r2SCAN+D3(BJ) gives PO2 (C2, monoclinic) an O-site bond length averaged over the 2 nearest neighbours of 1.607 Å.